Task: estimate the r²SCAN result for BaCa2MgCd5AsP5 (space group Cm).
Answer: r2SCAN-calculated ε_inf 9.63

Task: estimate the r²SCAN result for RbLi2I2Br (space group P-4m2).
Answer: r2SCAN-calculated ε_inf 3.00

Task: estimate the r²SCAN result for Cs4NiPdSbP3 (space group Imm2).
Answer: r2SCAN-calculated ε_inf 7.10

Q: What does r²SCAN give for ScGaO3 (space group I-4m2)?
A: The r2SCAN-calculated ε_inf is 4.05.

Q: What does r²SCAN give for Zr2TiGeO8 (space group I-42m)?
A: The r2SCAN-calculated ε_inf is 5.53.

Q: What does r²SCAN give for WAsS2 (space group P3)?
A: The r2SCAN-calculated ε_inf is 10.02.

Task: estimate the r²SCAN result for ternary skutterudite Ge3Ir2Se3.
Answer: r2SCAN-calculated ε_inf 13.57

Task: estimate the r²SCAN result for WBSe3 (space group P-3m1).
Answer: r2SCAN-calculated ε_inf 9.94